DFT results

| Formula | Symmetry | Theory | Result |
|---|---|---|---|
| Na4CeAc3S8 | R-3m | r2SCAN+rVV10 | zz component of the Ac electric-field-gradient tensor in its principal axis system 12.5 ×10²¹ V/m²; EFG asymmetry parameter η at the Ac site 0.26 |
| orthorhombic Rb₂LiVSe₄ | Fddd, No. 70 | r2SCAN+rVV10 | zz component of the Rb electric-field-gradient tensor in its principal axis system 1.69 ×10²¹ V/m²; EFG asymmetry parameter η at the Rb site 0.06; Rb quadrupolar coupling magnitude 5.44 MHz; highest-frequency Rb NQR line 2.72 MHz; zz component of the Li electric-field-gradient tensor in its principal axis system -0.051 ×10²¹ V/m²; EFG asymmetry parameter η at the Li site 0.41 |